First-principles data

Ru12AlSi3 (ruthenium aluminum silicide) in P4/mmm, at the lattice parameters of Ni12AlSi3
functional: PBEsol
bulk modulus: 730 GPa

PrAg7O12 (praseodymium silver oxide) in Im-3
functional: HSE06
density of states within about 0.4 eV of the Fermi level: 0.208 states/eV per atom

Tl2MnF4 (thallium manganese fluoride) in I4/mmm
functional: SevenNet-0 (machine-learned potential)
volume: 18.6 Å³ per atom

Ti2MoGe6 (titanium molybdenum germanide) in C222, at the lattice parameters of V2MoGe6
functional: WC
density of states within about 0.2 eV of the Fermi level: 0.312 states/eV per atom